Simulation summary

r2SCAN gives O vacancy in the vicinity of the a-HfO<sub>2</sub>/a-La<sub>2</sub>O<sub>3</sub> interface (3-coordinated site (all Hf) in amorphous HfO<sub>2</sub>, 3.2 Å away from interface 2) (remark: one site in one model; a metastable level in HSE06; the glass itself may hold the carrier; the same calculation in HSE06 missed its lab check) a transition level above valence band of amorphous La2O3 (+1/0) of 2.82 eV.

HISS predicts that O vacancy in the vicinity of the a-SiO<sub>2</sub>/a-La<sub>2</sub>O<sub>3</sub> interface (2-coordinated site (all Si) in amorphous SiO<sub>2</sub>, 6.0 Å away from interface 1) (remark: one site in one model; a metastable level in HSE06; the same calculation in HSE06 missed its lab check) has a transition level above valence band of amorphous La2O3 (+2/+1) of 1.08 eV, a transition level above valence band of amorphous La2O3 (+1/0) of 0.35 eV and a transition level above valence band of amorphous La2O3 (-1/-2) of 4.98 eV.